[r²SCAN+rVV10] trigonal CsRbNbCl₆ (P-31c): electron eff. mass (ab plane) = 17 mₑ, electron effective mass along the c axis = 10 mₑ
[r²SCAN+rVV10 shifted to the HSE06 gap] triclinic C₁₁H₁₂N₂O₃S (P-1): direct absorption onset at α = 1 μm⁻¹ = 3.99 eV, calculated onset–gap separation (E_onset − E_gap) = 0.03 eV, direct absorption onset at α = 10 μm⁻¹ = 4.33 eV, α at 589 nm (direct transitions only) = 0.00 per μm, maximum theoretical PV efficiency for a 0.5-micrometer-thick absorber (direct absorption only) = 0.0 %